- GaInSSe (space group R3m), 2D sheet, 1 layer: SevenNet-0+D3(BJ) (machine-learned potential) cleavage energy 0.31 J/m²
- BiI2LaO2 (space group P4mm), 2D sheet, 2 layers: r²SCAN+rVV10 cleavage energy 0.30 J/m²
- ordered GeS0.5Se0.5 (space group Pm), 2D sheet, 1 layer: LDA cleavage energy 0.50 J/m²
- ordered GaSe0.5S0.5 (space group R3m), 2D sheet, 3 layers: PBE+D3(BJ) cleavage energy 0.31 J/m²